Computed values

Compound & Space group & System & Functional & Remark & Result \\
\hline
YI3 & - & sheet, on the lattice of SbI3 & PBE & doubtful & hole eff. mass (directional harmonic avg.) 0.591 mₑ \\
As2Ga3P & P3m1 & -3% axial strain in the [1-100] direction & PBEsol & - & hole eff. mass (directional harmonic avg.) 0.141 mₑ; elastic strain energy 7.824 meV per atom; longitudinal stress in uniaxial tension (+) or compression (−) -3.721 GPa \\
chalcopyrite ZnSnP2 & I-42d & +2.4% biaxial strain in the (100) plane & LDA & - & hole eff. mass (directional harmonic avg.) 0.115 mₑ \\
Ag2CuIS3Te & Cm & - & PBEsol & doubtful & hole eff. mass (directional harmonic avg.) 0.880 mₑ \\
CsH6KO6Sn & R3 & - & GLLB-SC & doubtful & hole eff. mass (directional harmonic avg.) 3.994 mₑ \\
InAl5P2As4 & Pmm2 & - & PBEsol & - & hole eff. mass (directional harmonic avg.) 0.247 mₑ \\
LiAgF2 & R-3m & - & RPBE & doubtful & hole eff. mass (directional harmonic avg.) 1.329 mₑ \\
C4Si3Sn & P-43m & biaxially strained by -1% in the (111) plane & mBJ+SOC & - & hole eff. mass (directional harmonic avg.) 0.782 mₑ \\
GeO4Th & I41/a & biaxially strained by -0.75% in the (001) plane & r2SCAN & doubtful & hole eff. mass (directional harmonic avg.) 1.625 mₑ \\
ClCu3S3Te & R3m & biaxially strained by -1.6% in the (10-10) plane & PBE & doubtful & hole eff. mass (directional harmonic avg.) 0.785 mₑ \\
CaI4Li2 & P-42m & - & PBE & - & hole eff. mass (directional harmonic avg.) 1.751 mₑ \\
calcite-type BLuO3 & - & biaxially strained by -2% in the (0001) plane & PBEsol & - & hole eff. mass (directional harmonic avg.) 1.248 mₑ; elastic strain energy 8.256 meV per atom; average in-plane stress (tensile positive) -5.680 GPa \\
S5Se3Sn4 & R3m & -2.25% axial strain in the [1-100] direction & PBEsol & doubtful & hole eff. mass (directional harmonic avg.) 0.631 mₑ \\
BeKSb & P63/mmc & - & PBE & - & hole eff. mass (directional harmonic avg.) 0.283 mₑ \\
AlAs & - & (110) biaxial strain, ε∥ = +1.6%, ε⊥ = 0 & PBE & - & hole eff. mass (directional harmonic avg.) 0.208 mₑ; elastic strain energy 5.918 meV per atom; average in-plane stress (tensile positive) 2.460 GPa \\
montroydite (HgO) & - & +2.25% shear deformation between [001] and [100] & r²SCAN+D3(BJ) & - & hole eff. mass (directional harmonic avg.) 1.260 mₑ; elastic strain energy 0.313 meV per atom; σ_shear 0.268 GPa \\
Cd5MgS5Se & P3m1 & - & PBEsol & - & hole eff. mass (directional harmonic avg.) 0.395 mₑ \\
In2Sb2S3Te2Se & - & sheet & AM05 & - & hole eff. mass (directional harmonic avg.) 0.509 mₑ \\
Nb2O5 & Pmm2 & biaxially strained by +4.5% in the (001) plane & PBE & - & hole eff. mass (directional harmonic avg.) 1.993 mₑ; elastic strain energy 48.71 meV per atom; average in-plane stress (tensile positive) 13.44 GPa \\
CuHgI4Li & P222 & - & PBE & - & hole eff. mass (directional harmonic avg.) 0.796 mₑ; G_VRH 6.35 GPa; Hill-averaged Young's modulus 16.44 GPa \\
Ga2Al3Sb5 & Imm2 & - & rSCAN & - & hole eff. mass (directional harmonic avg.) 0.143 mₑ \\
AlB3N4 & P-4m2 & biaxially strained by -1.5% in the (110) plane & PBE & - & hole eff. mass (directional harmonic avg.) 0.833 mₑ; elastic strain energy 7.093 meV per atom; average in-plane stress (tensile positive) -10.16 GPa \\
O2Si & Cmcm & - & r2SCAN & doubtful & hole eff. mass (directional harmonic avg.) 1.966 mₑ \\
Na3AsSe4 & P-421c & - & PBE+D3(BJ) & - & hole eff. mass (directional harmonic avg.) 0.745 mₑ \\